RPBE + Boltzmann transport gives Al3Ni (space group Pnma) (remark: the same calculation in r2SCAN missed its lab check) an a-axis phonon-limited resistivity at 673 K of 36.2 uOhm cm, an electrical resistivity due to phonon scattering at 673 K, current along b of 28.2 uOhm cm, a phonon-limited electrical resistivity along c at 673 K of 36.1 uOhm cm and a ρph,avg at 673 K (average over directions) of 33.1 uOhm cm. HSE06 on r²SCAN geometries gives an In atom (bonded to 6 O; 2.71 Å from the defect) at interstitial H (charge +1; as a hydroxyl; nearest metals In at 2.5 Å, In at 2.6 Å, In at 2.7 Å, In at 2.7 Å and In at 3.0 Å) in amorphous InGaZnO_x (In/Ga/Zn molar ratio 5/1/3) (remark: such values missed their lab check, which had only other elements; a learned potential made the glass) a ¹¹⁵In quadrupolar coupling constant C_Q of -285 MHz. r²SCAN+rVV10 on rescaled PBEsol geometries gives the (153) surface of CoSi2 (fluorite structure, unreconstructed, terrace ending in a whole Si-Co-Si layer, vicinal to (111), second lowest-energy edge termination in PBEsol at midway chemical potentials, whose least coordinated atom is Si with 5 neighbours, stoichiometric) (remark: not checked against measurements) a surface formation energy of 2.45 J m⁻². RPBE//r²SCAN+rVV10 predicts that the etch step *ReF4 + *F → ReF5(g) (the Re is an adatom, and takes F from the terrace) on Re(0001) with 1.0 F/nm² on the terrace (in-plane supercell area: 1.05 nm2) (remark: not checked against measurements; the open-shell product is less sure) has a ΔE_rxn (to separated products) of 2.26 eV, a product desorption energy of 1.58 eV and a ΔE_des of the volatile product from its most stable adsorbed configuration located of 1.92 eV. optB88-vdW on rev-vdW-DF2 geometries gives an ordered monolayer of the carboxylic acid C12H24O3 (R-COOH → RCOO* + ½ H2, R = 11-hydroxyundecyl) on bare Ru(0001) substrate (remark: this kind of calculation missed its lab check) an optimal packing density among 3.97, 4.54 and 5.29 (lowest energy per molecule) of 4.54 molecules/nm². r²SCAN+rVV10 predicts that adsorption system of F2 on hydroxylated HfO2(-111) (monoclinic phase), 2.3 terminal and 2.3 bridging OH nm^-2 (non-dissociative adsorption, θ = 0.76 nm⁻²) (remark: at best metastable, as a reacted form is lower in r2SCAN+rVV10) has a total Bader charge summed over the adsorbate atoms, net of nuclear charge of -0.14 e and an adsorption-induced change in vacuum level, ΔE_vac of 0.15 eV. ωB97X-D3(BJ) gives the product complex of the gas-phase reaction Si(CH3)2(N(CH3)2)2 + cyclo[NHSiH2NHSiH2] → Si(CH3)2(N(CH3)2)(cyclo[NSiH2NHSiH2]) + HN(CH3)2 (singlet; second reactant: a molecular model of a silazane ring of two Si; surface modeled: silicon nitride) a length of the additional N-Si bond between the two reactants of 2.17 Å, a N–Si Mayer BO (additional inter-reactant bond) of 0.41 and a Hirshfeld fragment charge (first reactant) of 0.29 e. RPBE gives O at the Cu(111)/TaN(0001) coincidence interface with N-terminated WC-type TaN (one solute per 0.66 nm² of interface, lattice-matched at 4:3 surface cells with a 30° twist, mismatch strain of -0.6% and -0.6% taken up by TaN) (remark: not checked against measurements; an idealized interface, with no sites tried inside the TaN) a min E_seg vs. interstitial solute in bulk Cu (E_seg < 0: segregation favored) of -0.45 eV. optB88-vdW//rev-vdW-DF2 gives the splitting of adsorbed BH2N(C(CH3)(NCH3))(CH3) into surface-bound BH2 and N,N'-dimethylacetamidinate fragments on the (111) face of rhodium (Me-amd: N,N'-dimethylacetamidinate) (remark: the same calculation in rev-vdW-DF2 missed its lab check) a reaction barrier measured from the adsorbed reactant of 0.74 eV and a TS energy vs. gas-phase reactant of -1.95 eV. r²SCAN gives an In atom (bonded to 4 O; to 5 O without the defect; 2.46 Å from the defect) at an O vacancy (charge 0; the missing O was bonded to 1 In, 2 Ga and 1 Zn; nearest metals Zn at 1.7 Å, Ga at 1.8 Å, Ga at 1.9 Å, In at 2.5 Å and Zn at 3.7 Å) in a-InGaZnO4 (low density, 5.24 g/cc) (remark: such values missed their lab check, which had only other elements; a learned potential made the glass) a ¹¹⁵In quadrupolar coupling constant C_Q of 286 MHz and an electric field gradient asymmetry parameter of 0.79. HSE gives Chevrel-phase Mo6S8Tl (structure optimized with r2SCAN) a G/A (ballistic) across (0001) of 0.193 ×10¹⁵ S/m², a G/A (ballistic) across (10-10) of 0.193 ×10¹⁵ S/m², a G/A (ballistic) across (11-20) of 0.192 ×10¹⁵ S/m² and a G/A (ballistic) across (10-11) of 0.193 ×10¹⁵ S/m². transition-state theory on rev-vdW-DF2//r²SCAN+rVV10 gives MoCl5 adsorbed on a full inhibitor layer of butyl(dimethylamino)dimethylsilane (bound by SiMe2(nBu)(NMe2) + H* → SiC6H15* + C2H7N; 2.1 per nm²), less one molecule per cell, on amorphous SiO2 with 4.1 OH/nm² (in-plane cell area 1.45 nm², pressure of the gas 10 Pa) (remark: not checked against measurements; one patch of a glass that a learned potential made; the slab has a lower form; with estimated vibrations) a log10 of the equilibrium fractional coverage of the molecular (non-dissociated) precursor state at 400 °C, ignoring its reactions of -8.9. RPBE//rev-vdW-DF2 predicts that the reaction Ir(CH3C(O)CHC(CH2)O)(acac)2* → Ir(acac)2* + CH3C(O)CHC(CH2)O* on Al/Ir-terminated IrAl(110) (acac: acetylacetonate) (remark: the barrier may be far too high, as the path may not begin at the reactant's lowest pose; only an estimate, as no saddle converged; the top lies below the separated reactants or products) has a reaction barrier measured from the adsorbed reactant of -0.93 eV. binary-encounter-Bethe (BEB) theory on Hartree-Fock orbitals with an ωB97M-V threshold gives gaseous TiF2(NH2) (name: amidodifluorotitanium) (remark: not checked against measurements; Hartree-Fock's electronic state may differ from DFT's) a total electron-impact ionization cross section at 10 eV of 0.132 Å², a total electron-impact ionization cross section at 12 eV of 0.329 Å², a total electron-impact ionization cross section at 15 eV of 0.739 Å², a total electron-impact ionization cross section at 20 eV of 1.88 Å², a total electron-impact ionization cross section at 30 eV of 4.11 Å² and a total electron-impact ionization cross section at 50 eV of 6.29 Å². r²SCAN+rVV10 gives the reaction H2O(g) → OH* + H* (dissociative adsorption) at the two atoms of the upper terrace's last dimer (bare Si and bare Si) on otherwise H-saturated Si(001)(2×1) containing rebonded SB steps (4.73 nm² simulation cell) a zero-point energy correction to the activation energy from the adsorbed state of -0.15 eV, a ΔZPE of the transition state relative to the separated reactants of -0.05 eV, a ZPE contribution to the adsorption energy of the precursor state before reaction of 0.09 eV and a zero-point vibrational contribution to the energy of reaction, with the separated reactants as the zero of energy and the product as the final state of 0.01 eV. rev-vdW-DF2 gives the reaction BOCH(CH2N(CH3)2)(CH3)* → dmap* + B* on Cu(111) (dmap: 1-dimethylamino-2-propoxide) a TS B···O distance (bond cleavage) of 2.27 Å, a modulus of the imaginary harmonic frequency of the transition structure on a rigid slab of 133 cm⁻¹, a net QTAIM charge on the adsorbate in the transition state of -0.47 e and an E_ZPE(TS) − E_ZPE(IS) of -0.05 eV. r²SCAN (VASP) predicts that S substituting for As at the (111) coherent twin boundary in GaAs (gallium(III) arsenide) (space group F-43m) (rotation twin, charge state +1, relative to the same bulk site on the lower-energy side of the polar boundary) (remark: not checked against measurements; uncertain by about 0.005 eV from the potential step across the fault) has a site energy at 1.2 Å from the fault center toward the cation face (hexagonal stacking) of -0.020 eV, a site energy E_site in cubic (ABC) stacking at a distance of 2.1 Å from the central plane of the fault in the anion-face direction of -0.005 eV, a site energy at 4.5 Å from the fault center toward the cation face (cubic stacking) of 0.003 eV and a site energy E_site in cubic (ABC) stacking at a distance of 5.3 Å from the central plane of the fault in the anion-face direction of 0.000 eV. ωB97M-V/SMD//B3LYP-D4 gives the reaction of the SiO2 model cluster Si(OSiH3)2(OH)-OSiH3 with two molecules of HF in water that breaks the Si–O bond (3 additional explicit water molecules, 1 M preassociated etchant, associative pathway) (remark: this method missed its lab check; in ωB97M-V/SMD it lies below a neighboring minimum, so is no barrier from that side) a Gibbs free energy of the second transition state (H transfer) relative to the separated reactants at 25 °C of 50.0 kJ mol⁻¹ and a ΔG‡ for Si-O bond cleavage via TS3 measured from the separated reactants at 25 °C of 44.8 kJ mol⁻¹. r²SCAN gives an O atom (neighbours Zn at 1.93 Å (which has 4 O), Zn at 1.95 Å (5 O), In at 2.08 Å (5 O); 2.64 Å from the defect) at interstitial H (charge -1; as H on metal; nearest metals In at 1.8 Å, In at 1.9 Å, Zn at 3.1 Å, In at 3.3 Å and Ga at 3.3 Å) in amorphous InGaZnO_x (In/Ga/Zn molar ratio 4/1/1) (remark: not checked against measurements; a learned potential made the glass; usually not the lowest form at this charge; without the cell's charged background, about 0.2 eV higher per unit of positive charge; with the core hole its sign may differ) an O 1s binding energy shift without final-state effects, relative to the O average in the defect-free film of -0.83 eV and an initial-state O 1s core-level shift (CLS) from the same atom's binding energy in the pristine structure of -0.51 eV. r²SCAN-D4/SMD//B3LYP-D4 with no outer waters predicts that the aqueous conversion of [CoCl3(OH)(H2O)2]⁻ (octahedral, singlet) to [CoCl3(OH)]⁻ (tetrahedral, quintet) (water in the balanced reaction taken as liquid) (remark: not checked against measurements; a closed shell was kept, though an open one is lower) has a change in standard Gibbs free energy at 25 °C of -53.8 kJ mol⁻¹. transition-state theory on rev-vdW-DF2//r²SCAN+rVV10 gives bis(ethylbenzene)molybdenum adsorbed on a full inhibitor layer of acetylacetone (enol) (bound by Hacac → C5H7O2* + ½ H2; 3.3 per nm²) on clean molybdenum (110) surface (1.54 nm² periodic slab model) (remark: not checked against measurements; with estimated vibrations) a lg(k_des/s⁻¹), molecular desorption, T = 150 °C of 12.1. RPBE//rev-vdW-DF2 predicts that the reaction Mo(HCl)(NH)Cl2* → Mo(NH)Cl2* + HCl* on Mo/N-terminated β-Mo2N(001) has a reaction barrier measured from the adsorbed reactant of 0.01 eV. r²SCAN+rVV10 on rev-vdW-DF2 geometries gives an ordered monolayer of the carboxylic acid C12H24O2 (R-COOH → RCOO* + H*, R = undecyl, H* on a surface anion) on alpha-phase Al2O3 with a clean exposed (0001) plane (1-molecule cell, 5.11 molecules/nm²) (remark: this kind of calculation missed its lab check; such changes were mostly too negative) a work function change upon coating (vacuum level shift, no band bending) of -0.32 eV. HSE06 on r²SCAN geometries gives an O atom (neighbours Zn at 2.09 Å (which has 4 O), In at 2.14 Å (3 O), In at 2.18 Å (6 O), In at 2.26 Å (6 O); 3.02 Å from the defect) at an O vacancy (charge +1; the missing O was bonded to 3 In; nearest metals In at 2.0 Å, In at 2.1 Å, In at 2.9 Å, In at 3.2 Å and In at 3.7 Å) in indium zinc oxide (amorphous, 2 In per 1 Zn) (remark: a learned potential made the glass; it may ionize in a larger cell; this form is never the stable one in HSE06) a s contribution to the local spin moment in the PAW sphere of 0.007 electrons and an α minus β p-electron population in the atom's PAW sphere of 0.036 electrons. r²SCAN gives migration of the hydrogen interstitial in AlOs (space group Pm-3m) (remark: not checked against measurements) a migration energy for three-dimensional diffusion excluding zero-point energy of 0.24 eV and a migration energy for three-dimensional diffusion including zero-point energy of 0.19 eV. PBE0-D3(BJ) predicts that the gas-phase reaction SiMe3(Me-amd) → SiMe2(Me-amd) + Me (Me-amd: N,N'-dimethylacetamidinato) has a bond dissociation energy at 298 K (as an enthalpy) of 335.8 kJ mol⁻¹ and a reaction entropy at 298 K and 1 bar of 159 J/(mol K). DD-r²SCAN predicts that Cr on Si's site in 4H-SiC (space group P63mc) (in its lowest form at each charge) (remark: not checked against measurements) has a lowest eigenvalue of the elastic dipole tensor in charge state 0 (positive for lattice expansion) of 3.4 eV, a second-largest principal component of the elastic dipole tensor for charge state 0 (positive if the defect expands the lattice) of 4.9 eV and a P1 in the 0 charge state (elastic dipole principal values ordered P1 ≥ P2 ≥ P3, positive for dilatation of the crystal) of 4.9 eV. transition-state theory on r²SCAN+rVV10 (no better than guessing on published processes) gives the initial uptake of Mo(CO)6 after the inhibitor hexafluoroacetylacetone (enol) (100 Pa; a full layer wherever it stays) on uncovered Mo(110) vs. NH2/NH-terminated amorphous Si3N4 (4.3 and 4.3 per nm² respectively) (at 10 Pa precursor) (remark: this method missed its lab check on sticking probabilities; first steps on ideal surfaces, not a film's selectivity; one patch of a glass that a learned potential made; the slab has a lower form; this approach missed its lab check on selectivity; uptake on Mo(110) is rough) a log10 of the relative uptake rate on Mo(110) versus Si3N4 at 150 °C of -21.9, a log10 of the relative uptake rate on Mo(110) versus Si3N4 at 250 °C of -18.0 and a log10 of the relative uptake rate on Mo(110) versus Si3N4 at 350 °C of -15.3. scalar-relativistic MP2 predicts that a neutral Sb atom interacting with a second neutral Sb atom in vacuum (energy: CM frame, scattering: classical, potential: repulsive part, state: lowest found) (remark: not checked against measurements) has a cross section for momentum transfer at an energy of 100 eV of 5.64 Å² and a cross section for momentum transfer at an energy of 300 eV of 3.68 Å². r²SCAN+rVV10 on rev-vdW-DF2 geometries predicts that an ordered monolayer of the carboxylic acid C13H26O2 (R-COOH → RCOO* + ½ H2, R = dodecyl) on bare Co(0001) (5.44 molecules per nm², 2 per cell) (remark: not checked against measurements; uncertain by about 0.2 μB) has a ΔM_spin of the FM slab upon adsorption of 0.2 μB per molecule. PBE0-D3(BJ)//ωB97X-D3(BJ) predicts that the oxidative addition reaction Co(CO)3 + H2 → CoH2(CO)3 in the gas phase (remark: the same calculation in ωB97M-V missed its lab check on transition metals' reaction enthalpies; a species has a lower, rearranged form; the path may end in a higher isomer of the product) has a ΔH of reaction at 298 K of 14.1 kJ mol⁻¹. HSE gives a Si dangling bond (backed by three O) with added H near the interface of nitrided SiO2 on Si(110) (6.1 Å deep in a-SiO2, measured from interface 1) (remark: one site in one model) a net spin moment, q = 0 of 0.00 Bohr magnetons.